Simulation summary

- HfSiO4 (I41/amd), vacancy of O next to a vacancy of O, charge -1, spin 1/2, about C1 symmetry, nucleus: O with 1 Si at 1.70 Å and 2 Hf at 2.08 to 2.22 Å, 4.08 Å from the atom with the most spin: DD-PBE0 on HSE06 geometries (remark: this charge is never the stable one; the sign means little, as η is near 1) ¹⁷O C_Q -2.93 MHz
- the gas-phase dissociative electron attachment e⁻ + MoF2(NH2) → MoF(NH2)⁻ + F: r2SCAN-D4//ωB97X-D3(BJ) (remark: not checked against measurements; a ground state's spin is unsure) 0 K thermochemical threshold energy 5.07 eV
- the gas-phase dissociative ionization e⁻ + As(tBu) → As⁺ + tBu + 2 e⁻: CCSD(T)//ωB97X-D3(BJ) (remark: not checked against measurements; an atom's spin-orbit lowering may be too small) 0 K thermochemical threshold energy 11.81 eV
- zinc-blende InP (F-43m), Ir on In's site, net spin 1 μB at charge +1 and 2 μB at charge 0: HISS (remark: the spin is unsure; such barriers missed their lab check, and real ones can be far lower) activation barrier for capture of an electron at charge +1, Marcus model 0.70 eV, Marcus hole-capture barrier, q = 0 0.34 eV
- clean p(2×2)-reconstructed Si(100) surface with asymmetric (buckled) dimers after uptake of 6.8 HF/nm², surface unit cell of 1.18 nm²: HSE06//r2SCAN+rVV10 (remark: a rebuilt layer, which a real surface needn't reach; r2SCAN+rVV10 missed its lab check on level shifts) E_vac(modified) − E_vac(unmodified), each relative to the potential deep in the slab 0.65 eV
- the reaction cyclo[CH(SiCl2)CHCHCHCH]* → cyclo[CH(SiCl)CHCHCHCH]* + Cl* on Co/Si-terminated CoSi(100): RPBE//rev-vdW-DF2 reaction barrier measured from the adsorbed reactant 0.38 eV
- OsLaSi3 (I4mm, No. 107), structure optimized with r2SCAN: r2SCAN + Boltzmann transport with a constant mean free path (remark: not checked against measurements) three-axis average of the transverse orbital MR at a field-mean free path product of 100 T nm 0.60 %, three-axis average of the transverse orbital MR at a field-mean free path product of 1000 T nm 24 %, orbital Δρ/ρ (B ∥ I, three-axis average, Bℓ = 100 T nm) 0.19 %, orbital Δρ/ρ (B ∥ I, three-axis average, Bℓ = 1000 T nm) 6.2 %
- a-In-Ga-O (cation ratio In:Ga = 1:2), O atom (bonded to 1 In and 2 Ga; 3.87 Å from the defect) at an O vacancy (charge +2; the missing O was bonded to 4 Ga; nearest metals Ga at 2.1 Å, Ga at 2.1 Å, Ga at 2.1 Å, Ga at 2.2 Å and Ga at 3.3 Å): r2SCAN meta-GGA (remark: such values missed their lab check; a learned potential made the glass) oxygen-17 quadrupolar coupling C_Q 5.33 MHz, asymmetry parameter η of the electric field gradient tensor 0.29